{"formula": "TlTmSe2 (thallium thulium selenide)", "sg": "R-3m, #166", "case": "(10-17) slab, outermost layer a half-occupied layer of Tl, subsurface Se, from the bulk band edges", "xc": "r²SCAN+rVV10", "remark": "4f levels left out", "IP [eV]": 4.13}
{"formula": "Gd2OSe2", "sg": "Pnma", "case": "(100) surface, ending in Se over Gd", "xc": "r²SCAN", "m_loc of the uppermost Gd sites [μ_B]": 6.80}
{"formula": "Pr5Si2O8(SeO3)3F", "sg": "P-1", "case": "Pr vacancy, site 2i at 0.35 0.47 0.26", "xc": "r²SCAN with HSE06 band edges", "remark": "further charges may be stable", "full width at half maximum of the emission band at room temperature for electron capture at charge -2 [eV]": 0.74}
{"formula": "La5Si3", "sg": "I4/mcm", "case": "(001) surface, ending in Si over 2 La and, on the other side, ending in 2 La over LaSi2", "xc": "r²SCAN", "γ_avg [J/m^2]": 0.81, "average tensile surface stress (τ11 + τ22)/2 [N/m]": 0.4}
{"formula": "Pb5ZrTi4O15 (lead zirconium titanium oxide)", "sg": "Cmm2, #35", "case": "Al_Zr", "xc": "r²SCAN with HSE06 band edges", "remark": "further charges may be stable", "zero-phonon line for electron capture in charge state 0 [eV]": 3.05, "relaxation energy for electron capture in charge state 0 [eV]": 0.93, "⟨ħω⟩ (e⁻ capture, initial q = 0) [meV]": 41, "Huang–Rhys factor S (lower bound, electron capture, q = 0)": 22.6, "classical barrier for electron capture by multiphonon emission at a center of charge 0 [eV]": 1.22, "Eem (radiative e⁻ capture, initial charge 0) [eV]": 2.13}
{"formula": "Ba-Ag-Au compound Ba8AgAu3", "sg": "R-3m, #166", "xc": "r²SCAN+rVV10", "strain ε of the layer when freed from the bulk [%]": 0.9, "interlayer distance in the bulk crystal [Å]": 7.41, "distance of closest approach between atoms of different layers [Å]": 4.67}
{"formula": "Hf(SO4)2·4H2O", "sg": "Fddd, #70", "xc": "r²SCAN+rVV10", "NN H–O separation [Å]": 0.98, "NN S–O separation [Å]": 1.47, "NN Hf–O separation [Å]": 2.16}
{"formula": "alpha-Al2O3", "case": "Ge_Al-v_O", "xc": "r²SCAN", "remark": "Ge_Al–v_O(-3) can rearrange into a lower defect; Ge_Al–v_O can rearrange into a lower defect; some electrons of Ge_Al(-3) may be the host's own", "E_bind for (Ge_Al–v_O)³⁻ formed from Ge_Al³⁻ + v_O⁰ (positive if bound) [eV]": 3.47}